Q: What does GGA-PBEsol give for interstitially dissolved H at the Σ5 (210)[001] symmetric tilt GB of fcc Cu (one H atom per 0.14 nm² of GB area, tension normal to the GB at 0 K, lateral lattice parameters fixed, 30-site bicrystal, minimum width 3.6 Å, GB spacing 12 Å) (remark: not checked against measurements)?
A: The ideal tensile strength change Δσ_max/σ_max(clean GB) is -20.4 %.